DFT results

We ran CCSD(T) with measured sublimation enthalpies on the reaction MoCp(CO)2(NO)(g) + 4/9 (CH3)2NNH2(g) → Mo(s) + 5/6 CpH(g) + 4/9 CH3NCH2(g) + 3/2 CO2(g) + 4/3 HCN(g) + 1/18 N2(g) and found that its ΔH_298K for the reaction is -0.90 eV.

We ran CCSD(T) with measured sublimation enthalpies on the reaction Ru(PF3)5(g) + 15 HCHO(g) → Ru(s) + 15 CO(g) + 5 PH3(g) + 15 HF(g) and found that its ΔH_298K for the reaction is 8.83 eV.